DFT results

Crystal & Symmetry & Functional & Density [g/cm³] & Mean distance to the nearest neighbour [Å] & Lattice constant a [Å] & Lattice constant b [Å] & Lattice constant c [Å] & Β of the conventional cell [°] \\
\hline
LiSrCa3GaAs4 & Cm & GGA-PBE & 3.834 & 2.703 & 16.34 & 4.296 & 7.208 & 91.17 \\
Zn$_{8}$S$_{4}$Se$_{3}$Te & Pm & GGA-PBE & 4.685 & 2.404 & 6.911 & 3.994 & 13.25 & 100.1 \\